crystal, system, functional, remark, result
Si(001)-2×1 with all other surface sites capped by H, "band of the bend of GeH bonded to Ge and two Si (2 modes per cell) at the reacting site after the step GeH4(g) → GeH3* + H* (at the two atoms of one dimer (bare Ge and bare Ge)), cell area 2.4 nm²", rev-vdW-DF2, the product may have lower forms, harmonic wavenumber (intensity-weighted mean) 539 cm-1
"SiO2 (amorphous, surface OH: 4.1 nm⁻²)", "band of the wag of CH2 bonded to C and Si (one mode per cell) at the reacting site after the step O-H* + Si(nPr)Cl3 → O-Si(nPr)Cl2* + HCl, cell area 1.5 nm²", r2SCAN+rVV10, "such values missed their lab check in r2SCAN+rVV10; one small patch, and a learned potential made the glass; the product may have lower forms", harmonic wavenumber 1223 cm-1